| crystal | symmetry | case | theory | remark | ρ₀λ product along a (constant mean free path approximation) [×10⁻¹⁶ Ω m²] | ρ₀λ product along c (constant mean free path approximation) [×10⁻¹⁶ Ω m²] | resistivity scaling figure of merit ρλ (constant-λ approximation, from orientation-averaged σ) [×10⁻¹⁶ Ω m²] |
|---|---|---|---|---|---|---|---|
| TiP-type HfP | - | r2SCAN structure | DFT-r2SCAN | - | 21.7 | 37.6 | 25.3 |
| rutile TaO2 | P42/mnm | r2SCAN structure | DFT-HSE06 | the lattice has imaginary phonons at 295 K in one or more functionals | 30.3 | 6.75 | 14.0 |